Computed values

TlMnCl₃(001) surface (Pnma, No. 62), thickness t = 14.4 Å
functional: PBEsol
electron affinity: 3.73 eV

Cs₂PbF₂Cl₂(100) surface (I4/mmm, No. 139), thickness t = 9.7 Å
functional: MS-B86bl
electron affinity: 1.11 eV

MgZn2O3 (P-3m1), (11-20) surface, 9.0 Å film
functional: r2SCAN+D3(BJ)
electron affinity: 3.83 eV

YInGaN₃, thin film exposing the (100) face, ~11 Å thick, indexed on the ordered crystal's axes, outermost N replaced by P
functional: PBEsol
electron affinity: 5.50 eV

K₃BAs₂(110) surface (C2/c, No. 15), thickness t = 12.6 Å
functional: HISS
electron affinity: 1.39 eV

BaCuSF, thin film exposing the (100) face, around 8 angstroms thick, outermost fluorine swapped out for bromine
functional: N12-SX
electron affinity: 2.66 eV

Ni₂PtF₈, thin film exposing the (001) face, ~8 Å thick, indexed on the ordered crystal's axes, outermost F replaced by H
functional: PBEsol
electron affinity: 5.22 eV

Sr₂ScSbO₆, thin film exposing the (010) face, around 11 angstroms thick, outermost oxygen swapped out for sulfur
functional: HSE06
electron affinity: 4.90 eV

SrScCuSSe₂(110) surface (Cmcm, No. 63), thickness t = 11.2 Å
functional: r2SCAN
electron affinity: 3.50 eV

KFeMo₂O₈(101̄0) surface (P3̄m1, No. 164), thickness t = 9.8 Å
functional: vdW-DF2
remark: doubtful
electron affinity: 5.18 eV

CsRbOsO₄(100) surface (I4̄, No. 82), thickness t = 16.6 Å
functional: LDA
electron affinity: 3.52 eV

ordered In₀.₆Al₀.₄P(010) surface (Cm, No. 8), thickness t = 6.1 Å
functional: HSE06
electron affinity: 4.57 eV

Cu2GeSSe2 (Cmc21), (100) surface, 5.8 Å film
functional: HSE06
electron affinity: 3.98 eV

α-SnO (P4/nmm, No. 129), freestanding sheet, 1-layer
functional: rev-vdW-DF2
electron affinity: 2.57 eV
observed: SnO (P4/nmm): electron affinity 3.8 eV (printed film about 4 nm thick, UPS)

ordered Cd₀.₆Zn₀.₄Se₀.₄Te₀.₆(112̄0) surface (R3m, No. 160), thickness t = 4.4 Å
functional: HISS
electron affinity: 3.17 eV

KLiS (P4/nmm), (100) surface, 17.1 Å film
functional: HISS
electron affinity: 1.22 eV